| compound | system | theory | remark | transition-state interatomic distance of the H–C bond made in the reaction [angstrom] | transition-state interatomic distance of the Si–O bond made in the reaction [angstrom] | TS bond length of the O–H bond that is cleaved [angstrom] | TS bond length of the Si–C bond that is cleaved [angstrom] | lower bound on the imaginary vibrational wavenumber of the transition state [cm-1] |
|---|---|---|---|---|---|---|---|---|
| amorphous SiO₂ with an areal OH density of 4.1 groups/nm² | reaction O-H* + Si(nPr)(OMe)3 → O-Si(OMe)3* + C3H8 (first ligand exchange), in-plane supercell area 1.45 nm² | r2SCAN+rVV10 | one patch of a glass that a learned potential made | 1.33 | 1.95 | 1.25 | 2.11 | 1042 |